Computed values

SiTe2 (Ibam), at 6 GPa
functional: rVV10
frequency of the lowest Γ-point optical mode (negative values denote imaginary frequencies): 50.45 cm-1

SrGeN$_2$ (I-42d)
functional: hybrid DFT (HSE06)
frequency of the lowest Γ-point optical mode (negative values denote imaginary frequencies): 121.8 cm-1

Ge2MgSe2Te (Immm)
functional: DFT (r2SCAN)
frequency of the lowest Γ-point optical mode (negative values denote imaginary frequencies): -116.7 cm-1

CaZn4Se4Te (Imm2)
functional: DFT (r2SCAN)
frequency of the lowest Γ-point optical mode (negative values denote imaginary frequencies): 27.52 cm-1
relative permittivity ε$_r$ (electronic contribution, averaged over directions): 6.106
directionally averaged long-wavelength refractive index: 2.471